Crystal, Symmetry, Functional, Remark, Highest phonon wavenumber at q = 0 (without LO–TO splitting) [cm⁻¹]
TiNbMoSi6, "P2, #3", MACE-MPA-0 (machine-learned potential), without LO-TO splitting, 409